compound, space group, case, method, calculated bandgap [eV]
monoclinic O4 Pt1 Si2, "P2₁/c, #14", -3% uniaxial strain parallel to [100], DFT-HSE06, 2.1